First-principles data

With r2SCAN, we obtain for Cd2ZnSSe2 (space group Cm) an a-axis length of 15.33 Å, a length of lattice vector b of 4.148 Å, a lattice constant c of 10.01 Å, a ρ_calc of 5.197 g/cm3, a mean nearest-neighbour distance of 2.502 Å and an angle between the a and c axes of the conventional cell of 105.5 degrees. Calculations on Y2FeSbO7 (space group Imma) with PBE+U yield a formation enthalpy of -2.90 eV/atom. Calculations on a sheet of In2Ga2SSe3 with PW91 yield a calculated E_g^dir of 1.740 eV. With PBE+D3(BJ), we obtain for TaWS2Se2 (space group P3m1) (-1.5% equibiaxial strain in (0001)) an a-axis length of 3.240 Å, a lattice constant c of 12.40 Å, a ρ_calc of 8.641 g/cm3, a mean nearest-neighbour distance of 2.470 Å, a minimum first-shell coordination distance d_min of S of 2.415 Å and a longest S bond length in the first coordination shell of 2.441 Å.